Computed values

PBEsol run on Hf4C3N in R-3m, Cl substituting for C (site 2 of 2), 1 in 12 finished: density of states within about 0.4 eV of the Fermi level = 0.229 states/eV per atom
r2SCAN run on Nb-W-Mo compound Nb2WMo in P2/m, #10, Sc incorporated on the Nb sublattice (Sc(Nb)), 25% Sc-doped finished: density of states within about 0.4 eV of the Fermi level = 0.892 states/eV per atom
WC run on ruthenium palladium silicide (RuPdSi4) in R-3m, #166, neutral vacant Si site (Va(Si)) (4-fold site), simulation box of 24 atoms (remark: doubtful) finished: density of states within about 0.4 eV of the Fermi level = 0.360 states/eV per atom
PBEsol run on Li-Be-Ir-Cu compound LiBeIrCu in F-43m, #216 finished: density of states within about 0.4 eV of the Fermi level = 0.261 states/eV per atom
r2SCAN run on Si3CGe2 in Cm finished: density of states within about 0.4 eV of the Fermi level = 0.064 states/eV per atom
LDA run on Si2CGe in Cm, #8 finished: density of states within about 0.4 eV of the Fermi level = 0.125 states/eV per atom
WC run on Mg2Sc in P63/mmc, Al substituting for Mg, 25% Al finished: density of states within about 0.4 eV of the Fermi level = 0.960 states/eV per atom
r2SCAN run on pyrite-type palladium diarsenide finished: density of states within about 0.4 eV of the Fermi level = 0.173 states/eV per atom
RPBE run on TiMo2IrO8 in P2/m finished: density of states within about 0.4 eV of the Fermi level = 0.612 states/eV per atom, largest spin moment on one atom = 0.003 μB
optB88-vdW run on ZrTi3Si4 in Pm finished: density of states within about 0.4 eV of the Fermi level = 0.416 states/eV per atom
LDA run on Ti-Ag compound Ti2Ag in I4/mmm, #139, neutral interstitial N (N(i)), biaxial ε∥ = +2% on (001), 27 atoms/cell finished: density of states within about 0.4 eV of the Fermi level = 0.715 states/eV per atom
r2SCAN+rVV10 run on PtSeS in P3m1, #156, neutral interstitial O (O(i)), simulation box of 36 atoms finished: density of states within about 0.4 eV of the Fermi level = 0.112 states/eV per atom
optB88-vdW run on HfTaSe4 in P-3m1 finished: density of states within about 0.4 eV of the Fermi level = 0.349 states/eV per atom
PBEsol run on Se7S in I4/mmm, #139 finished: density of states within about 0.4 eV of the Fermi level = 0.546 states/eV per atom
PBE+D3(BJ) run on iridium platinum oxide (IrPtO4) in P-3m1, #164, neutral vacant Pt site (Va(Pt)), simulation box of 24 atoms finished: density of states within about 0.4 eV of the Fermi level = 0.648 states/eV per atom
PBE run on molybdenum mononitride in P63/mmc, #194, neutral vacant Mo site (Va(Mo)) (site 2 of 2), simulation box of 32 atoms finished: density of states within about 0.4 eV of the Fermi level = 0.403 states/eV per atom
r2SCAN+rVV10 run on CoPtNi2Si4 in Pm finished: density of states within about 0.4 eV of the Fermi level = 0.271 states/eV per atom
rVV10 run on Hf4TaS6Te4 in P-3m1, #164, neutral Te interstitial (Te(i)), simulation box of 45 atoms finished: density of states within about 0.4 eV of the Fermi level = 0.444 states/eV per atom
LDA+SOC run on titanium monosilicide in Cmmm, #65, Ge incorporated on the Si sublattice (Ge(Si)), 25% Ge-doped finished: density of states within about 0.4 eV of the Fermi level = 0.618 states/eV per atom
PBEsol run on Co2Al5 in P63/mmc, neutral Co vacancy (12-fold site), 28-atom cell finished: density of states within about 0.4 eV of the Fermi level = 0.307 states/eV per atom
LDA run on tantalum niobium germanide (Ta2NbGe6) in C222, #21 finished: density of states within about 0.4 eV of the Fermi level = 0.337 states/eV per atom
PBEsol run on titanium tantalum carbide (TiTaC2) in R-3m, #166, Mn incorporated on the Ti sublattice (Mn(Ti)), site fraction 1/7 finished: density of states within about 0.4 eV of the Fermi level = 0.326 states/eV per atom, spin polarisation near the Fermi level = -3.14 %, net spin moment of the cell = 1.721 μB, largest spin moment on one atom = 1.981 μB
optB88-vdW run on cubic rhenium trioxide (remark: doubtful) finished: density of states within about 0.4 eV of the Fermi level = 0.284 states/eV per atom
LDA run on lanthanum antimonide (La2Sb) in I4/mmm, #139, Sn incorporated on the Sb sublattice (Sn(Sb)), site fraction 1/10 finished: density of states within about 0.4 eV of the Fermi level = 1.154 states/eV per atom
LDA run on Pd-Au compound PdAu in R-3m, #166, Pt incorporated on the Pd sublattice (Pt(Pd)), +0.8% biaxial strain in the (0001) plane (cubic {111}), 1 in 16 substituted finished: density of states within about 0.4 eV of the Fermi level = 0.641 states/eV per atom
PBE run on CoAl in R-3m, Ru substituting for Co, 1 in 16 finished: density of states within about 0.4 eV of the Fermi level = 0.906 states/eV per atom, spin polarisation near the Fermi level = -23.86 %, largest spin moment on one atom = 0.696 μB
PBEsol run on alpha-tin in Fd-3m, #227 finished: density of states within about 0.4 eV of the Fermi level = 0.087 states/eV per atom
PBEsol run on platinum cobalt oxide (PtCoO2) in R-3m, #166 finished: density of states within about 0.4 eV of the Fermi level = 0.264 states/eV per atom
PBEsol run on WMoGeSi3 in P4mm, #99 finished: density of states within about 0.4 eV of the Fermi level = 0.166 states/eV per atom
LDA run on nickel copper nitride (Ni2Cu2N) in P4/mmm, #123 (remark: doubtful) finished: density of states within about 0.4 eV of the Fermi level = 0.676 states/eV per atom, spin polarisation near the Fermi level = -24.28 %
PBE run on Ti4GeSi7 in C2, Ga substituting for Si (site 1 of 5), 4.76% Ga finished: density of states within about 0.4 eV of the Fermi level = 0.392 states/eV per atom
rSCAN run on CsCl-type LaHg in Pm-3m, Na substituting for La, 1 in 16 (remark: doubtful) finished: density of states within about 0.4 eV of the Fermi level = 1.006 states/eV per atom